DFT results

formula	space group	case	theory	result
lead zirconate	No. 167	in the BaZrO3 lattice	DD-r2SCANH	calculated band gap 4.31 eV
Na2LiInBr2Cl4	No. 1	[100] axis strained uniaxially by +0.8%	PET-OMat-S (machine-learned potential)	volume per atom 27.9 A^3/atom